Calculated properties

1. GdY2Mg3HgAl2 (Amm2): DFT-r2SCAN 5d-projected electron count per Gd site in the occupied bands 2.4, Gd 5d-band center vs. E_F (occupied states) -1.46 eV, 4f-projected electron count per Gd site in the occupied bands 7.0, Gd 4f-band center vs. E_F (occupied states) -5.39 eV, 4d-projected electron count per Y site in the occupied bands 2.3, Y 4d-band center vs. E_F (occupied states) -1.42 eV
2. Gd3TaO7 (Pnma): DFT-r2SCAN 5d-projected electron count per Gd site in the occupied bands 1.1, centroid of the occupied Gd 5d PDOS (E_VBM = 0) -2.48 eV, 4f-projected electron count per Gd site in the occupied bands 7.1, centroid of the occupied Gd 4f PDOS (E_VBM = 0) -2.34 eV, 5d-projected electron count per Ta site in the occupied bands 2.3, centroid of the occupied Ta 5d PDOS (E_VBM = 0) -4.02 eV
3. LaY3B24 (P4/mmm): DFT-r2SCAN 2p-projected electron count per B site in the occupied bands 2.5, B 2p-band center vs. E_F (occupied states) -6.16 eV
4. TiCuAl2 (P4/mmm): DFT-r2SCAN 3d-projected electron count per Ti site in the occupied bands 3.1, Ti 3d-band center vs. E_F (occupied states) -1.50 eV, 3d-projected electron count per Cu site in the occupied bands 9.7, Cu 3d-band center vs. E_F (occupied states) -4.30 eV, 3p-projected electron count per Al site in the occupied bands 2.5, Al 3p-band center vs. E_F (occupied states) -3.92 eV
5. RbYCdCl6 (P-31c): r2SCAN+rVV10 4p-projected electron count per Rb site in the occupied bands 6.0, centroid of the occupied Rb 4p PDOS (E_VBM = 0) -8.08 eV, 4d-projected electron count per Y site in the occupied bands 1.6, 4d-projected electron count per Cd site in the occupied bands 10, centroid of the occupied Cd 4d PDOS (E_VBM = 0) -6.14 eV, 3p-projected electron count per Cl site in the occupied bands 5.6
6. PbAu2S4 (I4_1/a): DFT-r2SCAN 6s-projected electron count per Pb site in the occupied bands 2.0, centroid of the occupied Pb 6s PDOS (E_VBM = 0) -6.77 eV, 6p-projected electron count per Pb site in the occupied bands 1.5, 5d-projected electron count per Au site in the occupied bands 9.1, centroid of the occupied Au 5d PDOS (E_VBM = 0) -4.75 eV, 3p-projected electron count per S site in the occupied bands 4.6
7. TiAuZn (P-62m): DFT-r2SCAN 3d-projected electron count per Ti site in the occupied bands 3.0, Ti 3d-band center vs. E_F (occupied states) -1.65 eV, 5d-projected electron count per Au site in the occupied bands 9.6, Au 5d-band center vs. E_F (occupied states) -5.39 eV, 3d-projected electron count per Zn site in the occupied bands 10, Zn 3d-band center vs. E_F (occupied states) -7.40 eV
8. Rb2KCrBr6 (P2_1/c): r2SCAN+U+rVV10 4p-projected electron count per Br site in the occupied bands 5.6, centroid of the occupied Br 4p PDOS (E_VBM = 0) -1.13 eV
9. SrMgUO5 (C2/c): DFT-r2SCAN 6d-projected electron count per U site in the occupied bands 1.7, centroid of the occupied U 6d PDOS (E_VBM = 0) -3.08 eV, 5f-projected electron count per U site in the occupied bands 2.4, centroid of the occupied U 5f PDOS (E_VBM = 0) -1.77 eV, 2p-projected electron count per O site in the occupied bands 4.8, centroid of the occupied O 2p PDOS (E_VBM = 0) -1.90 eV
10. LaAu2Zn6 (P4/mmm): DFT-r2SCAN 3d-projected electron count per Zn site in the occupied bands 10, Zn 3d-band center vs. E_F (occupied states) -7.78 eV
11. Li2BaZn2Si2 (R-3m): DFT-r2SCAN 5p-projected electron count per Ba site in the occupied bands 6.0, Ba 5p-band center vs. E_F (occupied states) -13.68 eV, 3d-projected electron count per Zn site in the occupied bands 10, Zn 3d-band center vs. E_F (occupied states) -7.42 eV, 3p-projected electron count per Si site in the occupied bands 4.2, Si 3p-band center vs. E_F (occupied states) -2.04 eV
12. Y5SbTe4 (I4/mmm): r2SCAN+rVV10 4d-projected electron count per Y site in the occupied bands 2.2, 5s-projected electron count per Sb site in the occupied bands 1.5, Sb 5s-band center vs. E_F (occupied states) -10.09 eV, 5p-projected electron count per Sb site in the occupied bands 3.9, Sb 5p-band center vs. E_F (occupied states) -3.20 eV, 5s-projected electron count per Te site in the occupied bands 1.6
13. Ba2Ag4Sb3As (P-4m2): r2SCAN+rVV10 5p-projected electron count per Sb site in the occupied bands 4.2, Sb 5p-band center vs. E_F (occupied states) -2.53 eV, 4s-projected electron count per As site in the occupied bands 1.9, As 4s-band center vs. E_F (occupied states) -10.62 eV, 4p-projected electron count per As site in the occupied bands 4.0, As 4p-band center vs. E_F (occupied states) -2.76 eV
14. La2Pt2Te (I4/mmm): r2SCAN+rVV10 5s-projected electron count per Te site in the occupied bands 1.7, Te 5s-band center vs. E_F (occupied states) -11.81 eV, 5p-projected electron count per Te site in the occupied bands 4.5, Te 5p-band center vs. E_F (occupied states) -3.42 eV
15. LiMnP (P4/nmm): DFT-r2SCAN 3d-projected electron count per Mn site in the occupied bands 5.6, centroid of the occupied Mn 3d PDOS (E_VBM = 0) -2.98 eV, 3p-projected electron count per P site in the occupied bands 4.4, centroid of the occupied P 3p PDOS (E_VBM = 0) -3.14 eV
16. FrTlCl3 (Fm-3m): r2SCAN+rVV10 6s-projected electron count per Tl site in the occupied bands 1.5, centroid of the occupied Tl 6s PDOS (E_VBM = 0) -4.54 eV, 6p-projected electron count per Tl site in the occupied bands 1.1, 3p-projected electron count per Cl site in the occupied bands 5.5, centroid of the occupied Cl 3p PDOS (E_VBM = 0) -2.37 eV
17. BaAuGa2Ge (I4mm): DFT-r2SCAN 5p-projected electron count per Ba site in the occupied bands 5.9, Ba 5p-band center vs. E_F (occupied states) -13.56 eV, 5d-projected electron count per Au site in the occupied bands 9.6, Au 5d-band center vs. E_F (occupied states) -5.09 eV, 4s-projected electron count per Ga site in the occupied bands 1.4, Ga 4s-band center vs. E_F (occupied states) -5.85 eV
18. C24H18N4 (P-1): r2SCAN+rVV10 2p-projected electron count per C site in the occupied bands 2.8, centroid of the occupied C 2p PDOS (E_VBM = 0) -4.84 eV, 1s-projected electron count per H site in the occupied bands 0.7, centroid of the occupied H 1s PDOS (E_VBM = 0) -5.85 eV, 2p-projected electron count per N site in the occupied bands 3.4, centroid of the occupied N 2p PDOS (E_VBM = 0) -3.64 eV
19. Pd9In2Sn (P4/mmm): DFT-r2SCAN 5s-projected electron count per Sn site in the occupied bands 1.4, Sn 5s-band center vs. E_F (occupied states) -7.60 eV, 5p-projected electron count per Sn site in the occupied bands 2.3, Sn 5p-band center vs. E_F (occupied states) -4.20 eV
20. Sr2Ni4GeP3 (P-4m2): DFT-r2SCAN 3d-projected electron count per Ni site in the occupied bands 8.9, Ni 3d-band center vs. E_F (occupied states) -2.10 eV, 4s-projected electron count per Ge site in the occupied bands 1.6, Ge 4s-band center vs. E_F (occupied states) -8.78 eV, 4p-projected electron count per Ge site in the occupied bands 3.0, Ge 4p-band center vs. E_F (occupied states) -3.52 eV
21. LiAg2RhBr6 (R3): r2SCAN+rVV10 4d-projected electron count per Ag site in the occupied bands 9.9, centroid of the occupied Ag 4d PDOS (E_VBM = 0) -2.47 eV, 4d-projected electron count per Rh site in the occupied bands 7.8, centroid of the occupied Rh 4d PDOS (E_VBM = 0) -2.39 eV, 4p-projected electron count per Br site in the occupied bands 5.4, centroid of the occupied Br 4p PDOS (E_VBM = 0) -2.91 eV
22. Rb2HgI2F2 (I4/mmm): r2SCAN+rVV10 4p-projected electron count per Rb site in the occupied bands 6.0, centroid of the occupied Rb 4p PDOS (E_VBM = 0) -9.24 eV, 5d-projected electron count per Hg site in the occupied bands 10, centroid of the occupied Hg 5d PDOS (E_VBM = 0) -5.22 eV, 5p-projected electron count per I site in the occupied bands 5.5, centroid of the occupied I 5p PDOS (E_VBM = 0) -0.90 eV
23. Ni3Pt4In (Pmma): DFT-r2SCAN 3d-projected electron count per Ni site in the occupied bands 8.7, Ni 3d-band center vs. E_F (occupied states) -1.97 eV, 5d-projected electron count per Pt site in the occupied bands 9.0, Pt 5d-band center vs. E_F (occupied states) -3.44 eV, 5s-projected electron count per In site in the occupied bands 1.2, In 5s-band center vs. E_F (occupied states) -7.09 eV
24. Y2Pd5Cu2Zn (P4/mbm): DFT-r2SCAN 4d-projected electron count per Y site in the occupied bands 2.0, Y 4d-band center vs. E_F (occupied states) -3.08 eV, 4d-projected electron count per Pd site in the occupied bands 9.4, Pd 4d-band center vs. E_F (occupied states) -3.17 eV, 3d-projected electron count per Cu site in the occupied bands 9.7, Cu 3d-band center vs. E_F (occupied states) -3.21 eV